First-principles data

| formula | space group | system | theory | remark | average high-frequency dielectric constant | static refractive index n(0) averaged over directions |
|---|---|---|---|---|---|---|
| MgSnAsP | I2<sub>1</sub>2<sub>1</sub>2<sub>1</sub>, orthorhombic | using the MgGeAsP cell parameters | DFT (PBEsol) | doubtful | 9.938 | 3.152 |
| ordered In<sub>0.5</sub>Ga<sub>0.5</sub>S | P2<sub>1</sub>/m, monoclinic | - | r2SCAN meta-GGA | - | 6.520 | 2.554 |